First-principles data

Task: estimate the r2SCAN+rVV10, harmonic result for BaHgSe2 (space group Pmc2_1) (element: Hg).
Answer: single-axis r.m.s. atomic displacement √⟨u²⟩ of Hg at T = 298 K (r2SCAN meta-GGA) 0.153 angstrom